First-principles data

Formula & Space group & System & Functional & Remark & Result \\
\hline
LaNd$_{2}$SnO & P4/mmm, no. 123 & +2% biaxial strain in the (001) plane, other dimensions held & PET-OMat-S (machine-learned potential) & - & energy relative to the unstrained cell 9.647 meV/atom; mean in-plane stress, positive in tension 2.883 GPa \\
L12 Fe$_{3}$Pt & Pm$\bar{3}$m, no. 221 & -0.5% biaxial strain in the (111) plane & MACE-MPA-0 (machine-learned potential) & - & energy relative to the unstrained cell 0.653 meV/atom; mean in-plane stress, positive in tension -1.611 GPa \\
Pd$_{6}$NiBi & P4/mmm, no. 123 & +2% uniaxial strain along [001] & PET-OMat-S (machine-learned potential) & - & energy relative to the unstrained cell 1.193 meV/atom; uniaxial stress, positive in tension 1.199 GPa \\
ordered Mg$_{0.25}$Hg$_{0.75}$S & R3m, no. 160 & +3% biaxial strain in the (11-20) plane & SevenNet-0 (machine-learned potential) & - & energy relative to the unstrained cell 10.28 meV/atom; mean in-plane stress, positive in tension 2.174 GPa \\
TaMoRuCo4Rh & Amm2 & -1.5% uniaxial strain along [100] & MACE-MPA-0 (machine-learned potential) & - & energy relative to the unstrained cell 3.254 meV/atom; uniaxial stress, positive in tension -5.456 GPa \\
In2B2Al3As7 & R3m & -3% biaxial strain in the (0001) plane & PET-OMat-S (machine-learned potential) & - & energy relative to the unstrained cell 16.04 meV/atom; mean in-plane stress, positive in tension -3.935 GPa \\
stannite-type Cu$_{2}$CdSnTe$_{4}$ & - & +1.2% biaxial strain in the (110) plane & r2SCAN & - & energy relative to the unstrained cell 2.302 meV/atom; mean in-plane stress, positive in tension 1.043 GPa \\
Ni$_{3}$Co$_{3}$Ga$_{2}$ & Pmmm, no. 47 & +3.6% biaxial strain in the (001) plane, other dimensions held & CHGNet 0.3.0 (machine-learned potential) & - & energy relative to the unstrained cell 30.47 meV/atom; mean in-plane stress, positive in tension 11.41 GPa \\
ferroelectric LiTaO$_{3}$ & - & +1% uniaxial strain along [1-100] & PET-OMAD-S (machine-learned potential) & - & energy relative to the unstrained cell 0.636 meV/atom; uniaxial stress, positive in tension 1.918 GPa \\
Ba$_{3}$Ag$_{2}$Sb$_{4}$ & C2/m, no. 12 & +3% shear strain between [001] and [010] & PBEsol & - & energy relative to the unstrained cell 0.872 meV/atom; shear stress 0.375 GPa \\
ordered Ge$_{0.4}$Si$_{0.6}$ & Imma, no. 74 & +1% biaxial strain in the (010) plane & Tersoff (force field) & - & energy relative to the unstrained cell 2.473 meV/atom; mean in-plane stress, positive in tension 1.858 GPa \\
Hf4TeSe3 & C2 & -0.8% biaxial strain in the (010) plane & PBEsol & - & energy relative to the unstrained cell 2.034 meV/atom; mean in-plane stress, positive in tension -1.953 GPa \\
TiNi$_{4}$Al$_{5}$ & P4/mmm, no. 123 & +2% biaxial strain in the (001) plane & MEAM (force field) & doubtful: it relaxed to a cell whose proportions differ from the given one's by over 8% & energy relative to the unstrained cell 5.482 meV/atom; mean in-plane stress, positive in tension 3.550 GPa \\
C$_{5}$H$_{13}$N$_{3}$O$_{3}$ & P$\bar{1}$, no. 2 & -1% biaxial strain in the (001) plane & PET-OMat-S+D3(BJ) (machine-learned potential) & - & energy relative to the unstrained cell 0.299 meV/atom; mean in-plane stress, positive in tension -0.511 GPa \\
ordered In$_{0.25}$Al$_{0.75}$P$_{0.25}$As$_{0.75}$ & Pmm2, no. 25 & -0.8% uniaxial strain along [001] & r2SCAN & - & energy relative to the unstrained cell 0.348 meV/atom; uniaxial stress, positive in tension -0.581 GPa \\
Ir$_{3}$CuAl$_{3}$ & R3m, no. 160 & -3.6% biaxial strain in the (10-10) plane & MACE-MPA-0 (machine-learned potential) & - & energy relative to the unstrained cell 40.05 meV/atom; mean in-plane stress, positive in tension -13.41 GPa \\
LaSc$_{3}$As$_{4}$Se$_{4}$ & Pm, no. 6 & +1.5% biaxial strain in the (010) plane & PBEsol & - & energy relative to the unstrained cell 4.041 meV/atom; mean in-plane stress, positive in tension 2.113 GPa \\
VNi$_{5}$ & Cmmm, no. 65 & +3% uniaxial strain along [001], other dimensions held & MEAM (force field) & doubtful: it relaxed to a cell whose proportions differ from the given one's by over 8% & energy relative to the unstrained cell 10.58 meV/atom; uniaxial stress, positive in tension 8.701 GPa \\
Zn$_{7}$S$_{3}$Se$_{4}$ & Imm2, no. 44 & +1% biaxial strain in the (001) plane & MACE-MPA-0+D3(BJ) (machine-learned potential) & - & energy relative to the unstrained cell 0.918 meV/atom; mean in-plane stress, positive in tension 0.680 GPa \\
InAlS$_{3}$ & R3c, no. 161 & +2% biaxial strain in the (0001) plane, other dimensions held & MACE-MPA-0 (machine-learned potential) & - & energy relative to the unstrained cell 9.611 meV/atom; mean in-plane stress, positive in tension 3.690 GPa \\
ordered SnS$_{0.4}$Se$_{0.2}$Te$_{0.4}$ & R$\bar{3}$m, no. 166 & +1.6% biaxial strain in the (0001) plane & r2SCAN & - & energy relative to the unstrained cell 3.448 meV/atom; mean in-plane stress, positive in tension 1.230 GPa \\
Sn$_{3}$Ge$_{2}$Si$_{7}$ & Cm, no. 8 & +1.2% uniaxial strain along [001] & GFN1-xTB (tight binding) & - & energy relative to the unstrained cell 0.793 meV/atom; uniaxial stress, positive in tension 0.645 GPa \\
Pt$_{8}$Al & I4/mmm, no. 139 & -3% uniaxial strain along [001], other dimensions held & SevenNet-0 (machine-learned potential) & - & energy relative to the unstrained cell 10.20 meV/atom; uniaxial stress, positive in tension -7.101 GPa \\
α-SrSiO3 & C2/c & -0.5% biaxial strain in the (010) plane & PBEsol & - & energy relative to the unstrained cell 0.404 meV/atom; mean in-plane stress, positive in tension -0.723 GPa \\
ordered Ge$_{1.5}$Si$_{1.5}$N$_{4}$ & R3, no. 146 & +0.75% biaxial strain in the (0001) plane & PBEsol & - & energy relative to the unstrained cell 1.816 meV/atom; mean in-plane stress, positive in tension 3.769 GPa \\
RbCeS$_{2}$ & R$\bar{3}$m, no. 166 & +2.25% shear strain between [11-20] and [0001] & PET-OMat-S (machine-learned potential) & - & energy relative to the unstrained cell 0.911 meV/atom; shear stress 0.420 GPa \\
La$_{9}$Co$_{2}$NiBi$_{3}$ & P$\bar{3}$m1, no. 164 & +1.2% uniaxial strain along [1-100] & r2SCAN & - & energy relative to the unstrained cell -1.722 meV/atom; uniaxial stress, positive in tension -0.320 GPa \\
ordered Cs$_{2}$KSb$_{0.5}$P$_{0.5}$ & P$\bar{6}$m2, no. 187 & -1% uniaxial strain along [0001] & PET-OMAD-S+D3(BJ) (machine-learned potential) & - & energy relative to the unstrained cell 0.354 meV/atom; uniaxial stress, positive in tension -0.296 GPa \\
Ti2CoCuAl4 & R-3m & +0.5% biaxial strain in the (11-20) plane & SevenNet-l3i5 (machine-learned potential) & - & energy relative to the unstrained cell 0.311 meV/atom; mean in-plane stress, positive in tension 0.717 GPa \\
FeCr$_{2}$S$_{4}$ & Fd$\bar{3}$m, no. 227 & +0.5% uniaxial strain along [001] & PET-OMat-S (machine-learned potential) & - & energy relative to the unstrained cell 0.108 meV/atom; uniaxial stress, positive in tension 0.403 GPa \\
Fe2AlB2 & Cmmm & +1.8% shear strain between [100] and [001] & r2SCAN & doubtful & energy relative to the unstrained cell 1.679 meV/atom; shear stress 3.293 GPa \\
RuIn$_{3}$ & P4$_{2}$/mnm, no. 136 & -0.5% uniaxial strain along [100] & PET-MAD-S 1.6 (machine-learned potential) & - & energy relative to the unstrained cell 0.178 meV/atom; uniaxial stress, positive in tension -0.534 GPa \\